DFT results

PBEsol+D3 gives cubic carbon (space group Fd-3m, No. 227) a computed widest gap near the Fermi level of 4.129 eV and a computed gap between filled and empty levels of 4.129 eV. Experiment gives it a band gap of 5.33 eV (diamond).
DFT (LDA) gives HfZrO4 (space group I41/a) a computed widest gap near the Fermi level of 4.133 eV and a computed gap between filled and empty levels of 4.133 eV.
DFT-PBE gives wurtzite gallium mononitride a computed widest gap near the Fermi level of 1.705 eV and a computed gap between filled and empty levels of 1.705 eV. In the lab, GaN (P63mc) shows a band gap of 3.44 eV (hexagonal, 298 K).
AM05 gives a La(Sr) center in cubic strontium titanium trioxide (space group Pm-3m, No. 221) (site fraction 1/8) a computed widest gap near the Fermi level of 1.961 eV and a computed gap between filled and empty levels of 0.000 eV. Experiment gives undoped SrTiO3 (Pm-3m) a band gap of 3.2 eV (298 K).